First-principles data

We ran HSE06 on As_S (next to 3 Hf) in ordered Hf0.5Zr0.5S2 in P-3m1, trigonal (biaxial ε∥ = +1.5% on (0001), doping level 1/16) and found that its computed widest DOS gap near the Fermi level EF is 0.621 eV and its computed HOMO-LUMO gap is 0.000 eV.

When Ga_Ni in Ni4TiSiO8 in F-43m, cubic (1 in every 8 substituted) is calculated with r2SCAN, the total spin moment ms of the cell is 13 μ_B and the maximum spin magnetic moment on a single atom is 1.588 μ_B.

When H_i⁰ in InGaAl2O6 in R3, rhombohedral (40-atom host supercell) is calculated with PBE, the max. displacement of host atoms is 0.298 Å.

When Sn2SiGeO8 in Immm, orthorhombic is calculated with PBE, the K0 is 188 GPa.